GaAl₂P₃ in Cc by ensemble Monte Carlo (on r2SCAN's valleys corrected by HSE06) => relative decrease in electron velocity between the peak-velocity field and twice that field at 600 K 15 %, electron peak velocity v_peak at 600 K 0.905 10⁷ cm/s, applied field at 600 K needed to bring electrons to 90% of their highest drift velocity 100 kV/cm, MC-simulated electron mobility μn along the applied field at T = 600 K 130 cm²/Vs, mean electron energy ⟨E⟩ (F = 100 kV/cm, T = 600 K) 0.153 eV, average electron velocity over the first 50 nm at 100 kV/cm and 600 K 0.81 10⁷ cm/s